The band of the bend of CH bonded to two C and Ru (mixed with the C-C stretch of CH bonded to two C and Ru; the 4th highest in wavenumber of 6 such; 2 modes per cell) at the reacting site after the step RuCp2 → Ru(C5H5)* + C5H5* on bare aluminum (111) substrate (1.1 nm² cell) was studied in r2SCAN+rVV10 (remark: such values missed their lab check in r2SCAN+rVV10; the product may have lower forms), where its intensity-weighted centroid of the harmonic frequencies equals 1011 1/cm and its harmonic frequency ω of the deuterated analog (D for H) equals 775 1/cm.
Within TASK on r2SCAN geometries, 3C-SiC (F-43m) with B on 1.56% of the Si sites (7.6×10²⁰ cm⁻³) (periodic array of neutral dopants, at the undoped r2SCAN lattice, no spin-orbit coupling) (remark: not checked against measurements) is found to have a M<sub>rms</sub>·V<sub>cell</sub> for dopant scattering of holes (q = 0.62 Å⁻¹, states 0.14 eV from E<sub>v</sub>) of 22 eV Å³.
An O atom (bonded to 2 Ga and 1 Zn; 3.02 Å from the defect) at an O vacancy holding one H (charge +1; as H on metal; the missing O was bonded to 3 Ga; nearest metals Ga at 1.7 Å, Ga at 2.1 Å, Ga at 3.0 Å, Ga at 3.0 Å and Zn at 3.1 Å) in amorphous Ga-Zn mixed oxide with a molar Ga-to-Zn ratio of 2:1 was studied in DFT (r2SCAN) (remark: not checked against measurements; a learned potential made the glass; without the cell's charged background, about 0.2 eV higher per unit of positive charge; with the core hole its sign may differ), where its initial-state O 1s core-level shift (CLS) from the mean O binding energy in the defect-free film equals 0.06 eV and its defect-induced initial-state shift in the O 1s binding energy of the same atom equals 0.01 eV.
Within harmonic transition-state theory on RPBE//rev-vdW-DF2, the reaction Mo(PhEt)2* → Mo(PhEt)* + PhEt* on Mo(110) precovered with 0.6 PhEt per nm² (1.75 nm² cell, PhEt: ethylbenzene) (remark: the path may rise further; any barrier to entering the layer is left out; only an estimate, as no saddle converged; may be too fast, as any rise to the separated fragments isn't counted) is found to have a log10(s<sub>r</sub>) at 300 °C, with s<sub>r</sub> the reactive sticking coefficient without blocking by the layer of -19.5.
Within optB88-vdW//rev-vdW-DF2, CH<sub>3</sub>CH(CH<sub>3</sub>)OH* → CH<sub>3</sub>C(CH<sub>3</sub>)OH* + H* on Ru(0001) with 1.3 1,5-cyclooctadiene molecules per nm² preadsorbed (1.59 nm² cell, cod: 1,5-cyclooctadiene) (remark: the same calculation in rev-vdW-DF2 missed its lab check on clean surfaces' barriers; any barrier to entering the layer is left out) is found to have a transition-state energy relative to the gas-phase reactant of 0.12 eV.
Within optB88-vdW on rev-vdW-DF2 geometries, an ordered monolayer of the carboxylic acid C13H10O2 (R-COOH → RCOO* + ½ H2, R = biphenyl-4-yl) on bare Cu(100) (3.94 molecules per nm², 2 per cell) (remark: not checked against measurements) is found to have a grafting energy per molecule from the vapour onto the ungrafted surface (favourable when negative) of -1.94 eV.
the gas-phase ligand exchange SiBr3CH3 + Al(CH3)3 → SiBr2(CH3)2 + Al(CH3)2Br was studied in ωB97X-D3(BJ), where its d(Si–C) of the new bond in the first product equals 1.85 Å, its first-product Mayer bond order for the newly created Si–C bond equals 1.18, its Hirshfeld charge of Si in the first product equals 0.34 e, its distance between the newly bonded Al and Br atoms in the second product equals 2.27 Å, its Mayer bond order (MBO) of the newly formed Al–Br bond in the second product equals 1.12 and its Hirshfeld charge on Al in the second product equals 0.55 e.
The reaction O-H* + GeCl4 + NH3 → O-GeCl3* + NH3·HCl (first ligand exchange) on α-cristobalite SiO2(101) with 4.9 single silanols per nm² (1.63 nm² cell) was studied in transition-state theory on rev-vdW-DF2//r2SCAN+rVV10 (remark: r2SCAN+rVV10 missed its lab check on barriers; the products lie above the transition state), where its log10 of the rate constant (s⁻¹) for reaction from the adsorbed state at 100 °C equals 8.5, its log10 of the rate constant (s⁻¹) for reaction from the adsorbed state at 200 °C equals 9.0, its log10 of the rate constant (s⁻¹) for reaction from the adsorbed state at 300 °C equals 9.3 and its log10 of the rate constant (s⁻¹) for reaction from the adsorbed state at 400 °C equals 9.5.
H<sub>2</sub>O<sub>2</sub> on C-type (bixbyite) In<sub>2</sub>O<sub>3</sub>(111) after fluorination to 3.4 bridging F per square nanometre (coverage 0.56 per nm², intact) was studied in ωB97M-V//r2SCAN+rVV10 (remark: not checked against measurements), where its E<sub>ad</sub> (negative values indicate attraction to the surface) equals -1.27 eV.
Ir<sub>i</sub> in beta-Si<sub>3</sub>N<sub>4</sub> (P6<sub>3</sub>/m) (charge +2, spin 1/2, about Ci symmetry, nucleus: Si with 4 N at 1.71 to 1.76 Å, 3.51 Å from the atom with the most spin, mean of 2 alike) was studied in DD-PBE0 on HSE06 geometries, where its atomic spin population (Voronoi partitioning) equals 0.003 electrons.
Within hybrid DFT (HSE06), Rh<sub>Cu</sub> in Cu2 O1 (Pn-3m) is found to have a shortest Rh–O bond length, q = +1 of 1.96 Å, a displacement of Rh from the lattice site in charge state +1 of 0.00 Å, a shortest Rh–O bond length, q = 0 of 2.02 Å, a displacement of Rh from the lattice site in charge state 0 of 0.00 Å, a shortest Rh–O bond length, q = -1 of 2.05 Å and a displacement of Rh from the lattice site in charge state -1 of 0.00 Å.
Within r2SCAN+rVV10 on rev-vdW-DF2 geometries, one Re atom on free-standing monolayer 1H-NbS2 with one S vacancy in the upper face (remark: not checked against measurements; a trap on the path costs more to leave; from below, a trap on the path costs more to leave; noisy, as this method makes the sheet falsely magnetic) is found to have an energy barrier for penetration through the sheet from above, measured from the landing site of 1.52 eV and an energy barrier for penetration through the sheet from below, measured from the landing site of 1.21 eV.
Within HISS, a vacant Si site near the interface of SiO<sub>2</sub> on 4H-SiC(1-100) (5.5 Å into the 4H-SiC from interface 1, at a site bonded to 4 C, Fermi level at the VBM of 4H-SiC, against Si) (remark: one site in one model; not checked against measurements) is found to have a ΔH<sub>f</sub> (q = -1) of 10.03 eV, a ΔH<sub>f</sub> (q = -2) of 12.99 eV, a ΔH<sub>f</sub> (q = -3) of 16.35 eV and a ΔH<sub>f</sub> (q = -4) of 20.21 eV.
An isolated 0.71 nm thick (111) slab of Au (Fm-3m) (3 atomic layers, with 6.8 N atoms/nm² adsorbed in an ordered layer on the top face, 300 K, current along [1-21]) was studied in RPBE on rescaled r2SCAN geometries (remark: not checked against measurements), where its ballistic conductance per unit width at E − E<sub>F</sub> = -0.2 eV equals 5.06 G₀/nm, its ballistic conductance per unit width at E − E<sub>F</sub> = -0.1 eV equals 5.32 G₀/nm, its ballistic conductance per unit width at E − E<sub>F</sub> = +0.1 eV equals 4.65 G₀/nm and its ballistic conductance per unit width at E − E<sub>F</sub> = +0.2 eV equals 3.60 G₀/nm.
A Si atom (bonded to 4 F) of gaseous silicon tetrafluoride (SiF4) (isolated molecule) was studied in all-electron r2SCAN ΔSCF on r2SCAN+rVV10 geometries, where its ΔE<sub>B</sub>(Si 2p3/2) relative to Si bound to 4 H in SiH<sub>4</sub>(g) equals 4.35 eV.
Within DD-r2SCAN, Sn on Hf's site in HfSiO4 (I41/amd) (net spin 0 μB at charge 0 and 1 μB at charge -1) (remark: one charge is never the lowest (negative U); such barriers missed their lab check, and real ones can be far lower) is found to have a classical electron trapping barrier from configuration-coordinate potential energy curves, defect charge 0 before capture of 0.17 eV and a non-radiative electron-capture barrier by Marcus theory, starting from charge state 0 of 0.16 eV.
Within DFT (r2SCAN), bromine trapped by the carbon vacancy in C1 Ta1 (Fm-3m) (Br next to 6 Ta and 12 C) (remark: rough, from a coarse k-mesh) is found to have a relaxation volume of 15.7 Å^3.
Within HSE06 ΔSCF on r2SCAN+rVV10 geometries, an N atom (bonded to 2 C and Zr) of intact adsorbed Zr(NMe2)4 on MgO(100) (clean surface) (coverage 0.71 per nm²) (remark: not checked against measurements) is found to have a N 1s core-level shift relative to N bonded to 2 C and Zr in gas-phase Zr(NMe2)4 of -0.99 eV.
A C atom (in C8H25N4Zr; bonded to 3 H and N; one of 8 alike) of reacted Zr(NMe2)4 (turned into C8H25N4Zr (with H from the slab, on O)) on amorphous Al2O3 with 7.2 OH per nm² (coverage 0.45 per nm²) was studied in r2SCAN on r2SCAN+rVV10 geometries (remark: one small patch, and a learned potential made the glass; the surface is metastable, as it has a lower form; other products may be lower), where its Bader effective charge of carbon in the ground state equals 0.37 e, its Bader charge on C in the core-hole state, including the charge of the hole equals -0.76 e, its increase in the adsorbate's Bader electron population with the core hole (an overestimate of the charge transfer) equals 0.09 and its range (max − min) of C 1s shifts over like atoms in the initial-state approximation equals 0.86 eV.
titanium-doped tetragonal-phase Hf<sub>0.75</sub>Zr<sub>0.25</sub>O<sub>2</sub> (P42/nmc), doping level 6.25% of cation sites (stress-free, one quasi-random Hf23Zr7Ti2O64 cell) was studied in r2SCAN+rVV10 (remark: the tetragonal cell is distorted, and is tetragonal only on average), where its crystallographic density equals 9.183 g/cm3.
Within PBEsol ΔSCF on r2SCAN+rVV10 geometries, an N atom (in C6H19AlN3; bonded to 2 C and Al, and to Hf of the surface) of reacted Al(NMe2)3 (turned into C6H19AlN3 (with H from the slab, on Hf and O)) on amorphous HfO<sub>2</sub> surface at a coverage of 6.7 OH per nm² (coverage 0.84 per nm²) (remark: its lab check passed, but had no case like this; one small patch, and a learned potential made the glass; other products may be lower) is found to have an E<sub>B</sub>(N 1s) (adsorbate-free surface E<sub>vac</sub> = 0, calibrated to one experimental line) of 403.70 eV.
Within RPBE//rev-vdW-DF2, the reaction dmap* → CH3CHCH2N(CH3)CH3* + O* on Al/Cu-terminated θ-CuAl2(101) (dmap: 1-dimethylamino-2-propoxide) (remark: not checked against measurements) is found to have an energy change of the surface reaction, each species adsorbed on its own of -0.42 eV.
Within r2SCAN+rVV10, a shorted Hf<sub>0.5</sub>Zr<sub>0.5</sub>O<sub>2</sub>-based FeCAP (Pca21 phase, (111) orientation) with Pt(111) electrodes (6 cation planes thick, ordered alloy, fcc Pt strained to fit the film, abrupt single-domain model, polarization counted from cubic fluorite, with 1 O added for each outermost cation at its top interface, polarized away from the top interface, at the interface that the polarization points away from) (remark: not checked against measurements; an electrode reconstructed) is found to have an interfacial separation (outermost film cations to first electrode plane) of 3.60 Å, a buckling Δz of the first electrode plane of 1.94 Å, an electrode Bader charge (half nearest the interface) of 7.17 e/nm², an average atoms-in-molecules (AIM) charge q(O) of the film's outermost oxygen of -1.02 e and a maximum height of the film's O atoms above its outermost cation plane of 2.92 Å.
Within ωB97M-V//ωB97X-D3(BJ), the gas-phase dissociative electron attachment e⁻ + Ti(NMe2)3(SMe) → Ti(NMe2)3⁻ + SMe (remark: not checked against measurements; a ground state's spin is unsure) is found to have a thermodynamic threshold (T = 0 K) of 3.20 eV.
gaseous Ru(iPrCp) (name: (isopropylcyclopentadienyl)ruthenium) was studied in G0W0@ωB97X-D3(BJ)//ωB97X-D3(BJ) (remark: not checked against measurements), where its ionisation energy of occupied level 19, counted from the highest, degenerate levels grouped equals 15.3 eV, its ionisation energy of occupied level 20, counted from the highest, degenerate levels grouped equals 16.5 eV, its ionisation energy of occupied level 21, counted from the highest, degenerate levels grouped equals 17.3 eV, its ionisation energy of occupied level 22, counted from the highest, degenerate levels grouped equals 17.7 eV, its ionisation energy of occupied level 23, counted from the highest, degenerate levels grouped equals 19.4 eV and its ionisation energy of occupied level 24, counted from the highest, degenerate levels grouped equals 22.1 eV.
Vanadium replacing Al in Al1 N1 (charge -1, spin 3/2, about C1 symmetry, nucleus: Al with 4 N at 1.86 to 1.91 Å, 3.03 Å from the atom with the most spin) was studied in r2SCAN on HSE06 geometries (remark: the isotropic part lacks core polarization), where its ²⁷Al Fermi contact coupling A<sub>iso</sub> equals 5.03 MHz and its ²⁷Al anisotropic hyperfine constant b (A∥ = a + 2b) equals 0.62 MHz.
Within LAK on r2SCAN geometries, an O atom (bonded to 1 In and 2 Zn; 3.78 Å from the defect) at an O vacancy holding one H (charge -1; as H on metal; the missing O was bonded to 2 Ga and 1 Zn; nearest metals Ga at 1.5 Å, Ga at 1.5 Å, Zn at 2.0 Å, Zn at 3.8 Å and In at 3.8 Å) in InGaZnO<sub>4</sub> with an amorphous structure (remark: such values missed their lab check; a learned potential made the glass; metals trap two of the electrons, and in HSE06 such forms are almost never as stable as charge +1) is found to have an oxygen-17 quadrupolar coupling C_Q of 4.65 MHz.
The ligand transfer F* + AlCl(CH3)2 → Cl* + AlF(CH3)2, which hands Cl to a top Ga atom (originally bonded to 5 F) on GaF<sub>3</sub>(01-12) slab at its fivefold-coordinated site (2.01 nm² cell) was studied in ωB97M-V//r2SCAN+rVV10 (remark: not checked against measurements; the ligand ends on another atom), where its E(separated products) − E(most strongly bound state found) equals 2.57 eV.
a single Nb adatom at a close-packed step on the W(110) surface was studied in RPBE (remark: the same calculation in r2SCAN+rVV10 missed its lab check on metal adatoms), where its adsorption energy at the step foot, relative to the free atom (negative = bound) equals -6.695 eV.
Within ωB97M-V//ωB97X-D3(BJ), the gas-phase dissociation NbF5(OMe2)⁺ (in loosely held pieces) → NbF4(OMe2)⁺ + F (remark: not checked against measurements) is found to have a dissociation energy (T = 0 K) of 1.99 eV.
the transition state for diffusion of O into the Si/Ti-terminated C54-TiSi2(131) surface (axes a < b < c, 1.4 O atoms/nm², between its most stable site up to 2.15 Å deep and that 2.15 to 4.3 Å deep) was studied in rev-vdW-DF2, where its maximum host-atom displacement equals 1.23 Å and its host-lattice distortion energy E<sub>dist</sub> equals 1.08 eV.
Within PBEsol (partly with r2SCAN force constants) + T-matrix and Boltzmann transport, N<sub>O</sub> in O1 Zn1 (charge +1, 2 unpaired electrons, no free-carrier scattering, 1e20 defects/cm³, averaged over directions) (remark: the same calculation in r2SCAN missed its lab check on dopants that give free carriers; the defect's scattering is probably a little low; leaves out scattering by the defect's spin or reorientation; from a small supercell, whose images affect the defect strongly; sensitive to a small gap between the defect's levels) is found to have a phonon thermal conductivity at 200 K of 51.8 W/mK, a phonon thermal conductivity at 400 K of 25.6 W/mK and a phonon thermal conductivity at 600 K of 16.3 W/mK.